Calculated properties

scalar-relativistic r2SCAN run on Mn + W system (two neutral atoms in free space), lowest electronic state found, the interaction energy over the bare nuclei's repulsion (remark: not checked against measurements; lacks spin-orbit coupling, which matters here) finished: screening function (1 Å apart) = 0.00457, screening function (1.1 Å apart) = 0.00290, screening function (1.2 Å apart) = 0.00178, screening function (1.3 Å apart) = 0.00105, screening function (1.4 Å apart) = 0.000571, screening function (1.5 Å apart) = 0.000280